{"formula": "monoclinic ZrO2", "sg": "P21/c", "case": "Nb on Zr's site next to a vacancy of Zr, in the lowest form on its migration path", "xc": "PBEsol", "remark": "a rival form or path lies close; not checked against measurements", "relaxation volume of the defect with charge -3, electron chemical potential at the VBM [Å^3]": 6.2, "relaxation volume for q = -3, E_F at the CBM [Å^3]": 3.4}
{"formula": "Si2N2O", "sg": "Cmc21", "case": "interstitial Sn, in the lowest form on its migration path", "xc": "PBEsol", "remark": "not checked against measurements", "relaxation volume of the defect with charge +2, electron chemical potential at the VBM [Å^3]": 5.5, "relaxation volume for q = +2, E_F at the CBM [Å^3]": 26.3}